Calculated properties

Ag1 Ca1 in Cmcm, no. 63, neutral Ca vacancy (V_Ca), supercell of 24 atoms; PBE; electronic DOS in a window of about ±0.4 eV centered on the Fermi energy 0.507 states/eV per atom
FeAs2 in Pnnm, (010) surface, 17.6 Å film; HSE06 (remark: doubtful: the step to a band edge, which was taken from another method's bands, may not hold here); E_vac − E_VBM 5.49 eV
cadmium orthosilicate in Pbam, no. 55, (010) face, film 4.9 angstroms in thickness; MACE-MPA-0 (machine-learned potential); surface energy γ 1.11 J m⁻²
Ca122 in Fmmm, no. 69; PBE (remark: doubtful); electronic DOS in a window of about ±0.4 eV centered on the Fermi energy 0.690 states/eV per atom
Ge3 N8 Si3 in R3, no. 146, In-for-Si substitution (In_Si), 1 of 6 replaced; PET-OMat-S+D3(BJ) (machine-learned potential); substitution energy 3.89 eV
CoAuSi2 in Pmn21, neutral Si-on-Au antisite, 32-atom cell; PBE; electronic DOS in a window of about ±0.4 eV centered on the Fermi energy 0.400 states/eV per atom
Ge2 N4 Si1 in P2_1/m, no. 11; MACE-MPA-0+D3(BJ) (machine-learned potential); ΔE_f -0.56 eV/atom
CoAl in C2/m, neutral Al vacancy, 36-atom cell; r2SCAN; electronic DOS in a window of about ±0.4 eV centered on the Fermi energy 0.591 states/eV per atom; spin polarization near the Fermi level -31.08 %; total spin moment m_s of the cell 16.4 μ_B; largest atomic spin magnetic moment 1.371 μ_B
SnGeBiSb3Se8, sheet; LDA; ΔE_f -0.21 eV/atom
H6 Mg2 Os1 in Fm-3m, no. 225, (111) face, film 11.5 angstroms in thickness; PBEsol; E_vac − E_VBM 5.18 eV
AlBNSb in P3m1, (11-20) surface, 5.1 Å film; r2SCAN; E_vac − E_VBM 4.62 eV
Cu1 Li2 S2 in Pmm2, no. 25; PW91; electronic DOS in a window of about ±0.4 eV centered on the Fermi energy 0.530 states/eV per atom
Ge3 Pb3 Se6 Sn2 Te2 in Cm, no. 8; r²SCAN+rVV10; computed bandgap energy 1.04 eV
SnPt3S2Se6, sheet; PBEsol (remark: doubtful); E_vac − E_VBM 5.72 eV
Si2 Ti1 Zr1 in Pmn2_1, no. 31; PBE+rVV10L; electronic DOS in a window of about ±0.2 eV centered on the Fermi energy 0.290 states/eV per atom
C2 Mn1 Nb1 in P6_3/mmc, no. 194; MACE-MPA-0 (machine-learned potential); elastic stiffness c44 104.0 GPa; ν_H 0.329; longitudinal sound velocity v_l (polycrystalline) 7.872 km/s; transverse elastic wave velocity in the polycrystal 3.976 km/s; θ_D^el 619.0 K